At the LDA level, CuInP2S6 (monolayer, structure type CuInP2S6) (biaxially strained by +2%, polar distortion removed, polar-phase cell retained) (remark: not checked against measurements) shows a total energy referenced to the polar configuration of 266.58 meV per 10-atom cell.